DFT results

AlCu3Ga2O6 [C2/m] was studied in DFT-LDA, where its mean atomic volume equals 10.3 Å3/atom.